DFT results

Task: estimate the r2SCAN+rVV10 result for HfO2:Nd (6.25 cat%) in the monoclinic P21/c phase with compensating V_O on 1.56% of sites (clamped to the polar phase's (001) plane at 0% biaxial strain, in its own lowest orientation, one quasi-random Hf30Nd2O63 cell).
Answer: mean atomic charge of Nd from Bader analysis 2.19 e, mean atomic charge of Hf from Bader analysis 2.72 e and mean atomic charge of O from Bader analysis -1.36 e